a Si dangling bond (backed by two O and one Si) near the interface of SiO2 on Si(110), 1.4 Å into the amorphous SiO2 from interface 1, total charge 0, reaction: Si• + H2O → Si-OH + H
functional: HISS
remark: one path at one site in one model; the released atom ends up bonded, not free; an end point may not be fully relaxed; not checked against measurements
energy of the reaction-path end point relative to the neutral dangling bond and H2O at infinite separation: -0.68 eV